PBEsol gives FeGe2Mn5 (Amm2) ([100], [010] shear strain component = +4.5%) a net spin moment of 1.15 μB/atom.
PBE+D3(BJ) gives AsScSe2Te (R3m) a bulk modulus B0 of 50 GPa.
PBE+U gives Cr4KO8 (I4/m) a maximum spin magnetic moment on a single atom of 2.560 Bohr magnetons.
PBE0@PBE predicts that AgCl6Cs2Y (Fm-3m) has a calculated E_gap of 6.29 eV.
LDA gives Hf2Se8VZr (P-3m1) a net spin moment of 0.09 μB/atom.
PBE predicts that Fe2PtNi (P2/m) (+1.5% biaxial strain in the (001) plane) has an a-axis lattice constant of 4.533 Å, a lattice constant b of 2.703 Å, a c-axis lattice parameter of 4.495 Å, a mass per unit volume of 11.64 g cm⁻³, an average nearest-neighbor distance of 2.622 Å and a shortest center-to-vertex distance in the Fe coordination polyhedron of 2.622 Å.
PBEsol predicts that Al5In2P2Sb5 (Cm) has a mean atomic volume of 27.7 Å3/atom.
MACE-MPA-0 (machine-learned potential) gives BaHf2O6Sr (Cmmm) (under uniaxial strain of -0.75% in the [100] direction) a mean atomic volume of 14.4 Å3/atom.